Calculated properties

crystal	space group	case	functional	remark	result
Si	Fd-3m	in shear on (110) along [1-10], other stresses relaxed	DFT (r2SCAN)	on a k-mesh that may miss the band edges	calculated energy gap Eg at a shearing strain of 38.5% 0.00 eV; calculated energy gap Eg at a shearing strain of 42% 0.00 eV
otherwise clean 2×1-reconstructed Si(001) with the first atom's dimer partner replaced by one Ga atom	-	reaction H* + H* → H2(g) (recombinative desorption) at neighbouring atoms of two dimers in one row (Si-H and Si-H), slab model with a 2.36 nm² lateral cell	HSE06-D3(BJ)//r2SCAN+rVV10	not checked against measurements; a bare dimer is flat rather than buckled in some state	net reaction energy to the desorbed, separated products 2.06 eV; reaction energy ΔE before by-product desorption, products adsorbed 2.13 eV